With ωB97M-V//ωB97X-D3(BJ), we obtain for the reactant complex of the gas-phase oxidative addition Ir(Me-amd)(CO) + NH3 → IrH(Me-amd)(NH2)(CO) (singlet; Me-amd: N,N'-dimethylacetamidinate) (remark: not checked against measurements) an enthalpy relative to the separated reactants at 298 K of -162.2 kJ/mol.

With PW6B95-D3(BJ)//ωB97X-D3(BJ), we obtain for the initial complex formed between HfCl4 and HCOOH in the gas phase before protolytic cleavage to Hf(HCOO)Cl3 and HCl (singlet) (remark: not checked against measurements) an enthalpy relative to the separated reactants at 298 K of -71.8 kJ/mol.

Calculations on the product complex of the gas-phase reaction Ru(C2H5)Cp(CO)2 + SiH(OSiH3)3 → RuHCp(CO)2 + Si(OSiH3)3(CH2CH3) (singlet; second reactant: a molecular model of a hydride; surface modeled: silica) with PW6B95-D3(BJ)//ωB97X-D3(BJ) (remark: not checked against measurements) yield an enthalpy relative to the separated reactants at 298 K of -104.1 kJ/mol.

Calculations on the pre-reactive complex in the gas-phase reaction of TaF5 with (CH3)3CNH2 forming Ta((CH3)3CNH)F4 and HF (singlet) with r2SCAN-D4//ωB97X-D3(BJ) (remark: not checked against measurements) yield an enthalpy relative to the separated reactants at 298 K of -140.6 kJ/mol.